Calculated properties

## Si2H6* → SiH3SiH2* + H* on Ir(111) precovered with 7.8 F/nm², 1.03 nm² surface supercell
optB88-vdW//rev-vdW-DF2 results
remark: the same calculation in rev-vdW-DF2 missed its lab check on clean surfaces' barriers; no saddle was found on the path; a reactant or product has no intact minimum; further bonds break past the saddle
barrier along the proposed path, relative to the gas-phase reactant: -1.06 eV

## diamond cubic Si, nearest-neighbor C(i)–Ge(Si) pair, charge +1, spin 1/2, about Cs symmetry, nucleus: Si with 1 C at 1.85 Å, 2 Si at 2.34 Å and 1 Ge at 2.50 Å, 1.85 Å from the atom with the most spin
r2SCAN on HSE06 geometries results
remark: sensitive to the k-mesh; rough, as it's sensitive to the k-mesh; the isotropic part lacks core polarization
²⁹Si isotropic hyperfine coupling constant: 29.8 MHz
anisotropic HF interaction constant b for ²⁹Si (defined by A∥ = a + 2b): -0.50 MHz

## P21/c-phase HfO2 with 12.5% of cation sites Y, 6.25% of cation sites Si and 3.12% of O sites vacant to compensate charge, zero stress, one Hf26Y4Si2O62 special quasirandom structure (SQS)
r2SCAN+rVV10 results
effective coordination number of yttrium: 6.7
mean Y bond length: 2.265 Å
effective coordination number of hafnium: 6.4
mean Hf bond length: 2.115 Å
effective coordination number of silicon: 4.3
mean Si bond length: 1.699 Å

## the aqueous cleavage of the Ta-O bond of TaO(OH)2-OTaO(OH)2 (a cluster model of Ta2O5) by acid hydrolysis with H3O⁺, 2 further explicit waters, etchant at 1 mol/L, hydrolysis
ωB97M-V/C-PCM//B3LYP-D4 results
remark: this method missed its lab check; the metal has fewer neighbors than in many solids, so may react far more easily than its film; the metal may hold too few waters; ωB97M-V's barriers on metals are below measured ones; forms with a further bridge, which can be much lower, were left out
ΔG‡ at 25 °C (maximum rise in G from the reactants or any prior minimum): 91.7 kJ/mol
lg(k/s⁻¹) per bond from Eyring theory at 25 °C and c(etchant) = 1 mol/L: -3.3